Simulation summary

monoclinic La2Bi4O9 [C2] was studied in r2SCAN meta-GGA, where its electronic permittivity by r2SCAN equals 5.50.
Within r2SCAN meta-GGA, columbite CdNb2O6 is found to have an electronic permittivity by r2SCAN of 4.85.
Within r2SCAN meta-GGA, orthorhombic ZnBeO2 [Pna2_1] is found to have an electronic permittivity by r2SCAN of 3.53.
Within r2SCAN meta-GGA, triclinic Y4Ti3O12 [P-1] is found to have an electronic permittivity by r2SCAN of 4.92.
orthorhombic NaAlF4 [Cmcm] was studied in r2SCAN meta-GGA, where its electronic permittivity by r2SCAN equals 1.83.
MgZn4O5 [P3m1] was studied in r2SCAN meta-GGA, where its electronic permittivity by r2SCAN equals 3.95.
cubic CuSc5S8 [F-43m] was studied in r2SCAN meta-GGA, where its electronic permittivity by r2SCAN equals 7.31.
Within r2SCAN meta-GGA, monoclinic Cu2HgSiSe3S [Cm] is found to have an electronic permittivity by r2SCAN of 10.46.
monoclinic VO(AsO4) [Cc] was studied in r2SCAN meta-GGA, where its electronic permittivity by r2SCAN equals 4.34.
tetragonal ordered Mg0.25Cd0.25Zn0.5S [I-4] was studied in r2SCAN meta-GGA, where its electronic permittivity by r2SCAN equals 4.97.
Within r2SCAN meta-GGA, HfSi2O6 [P42/mnm] is found to have an electronic permittivity by r2SCAN of 3.78.
irarsite (IrAsS) [P2_13] was studied in r2SCAN meta-GGA, where its electronic permittivity by r2SCAN equals 13.84.
pyrite-type MgTe2 [Pa-3] was studied in r2SCAN meta-GGA, where its electronic permittivity by r2SCAN equals 8.76.
ZnBe3Te4 [I-42m] was studied in r2SCAN meta-GGA, where its electronic permittivity by r2SCAN equals 7.13.
layered perovskite RbLaNb2O7 [Imma] was studied in r2SCAN meta-GGA, where its electronic permittivity by r2SCAN equals 4.15.
chalcopyrite ZnSiAs2 [I-42d] was studied in r2SCAN meta-GGA, where its electronic permittivity by r2SCAN equals 10.92. Experiment gives it an electronic permittivity of 10.308 (in the basal plane).